{"compound": "ZB Al0.83Sc0.17N containing 12.5% yttrium (cation basis)", "system": "zero pressure, one Al34Sc8Y6N48 SQS", "method": "HSE06 on r²SCAN+rVV10 geometries", "remark": "not checked against measurements", "energy relative to the wurtzite-type (B4) structure [meV per formula unit]": 107.6}
{"compound": "ZnCl2* dissociation to ZnCl* + Cl* on Zn/Rh(111) with 11.9 Zn atoms/nm²", "system": "slab cell with a surface area of 1.01 nm²", "method": "rev-vdW-DF2", "remark": "this method missed its lab check on clean surfaces' barriers; the surface itself rearranges; the layer rearranges into a higher form than its reference, and a lower one may exist", "reverse barrier referenced to the products adsorbed separately [eV]": 0.11}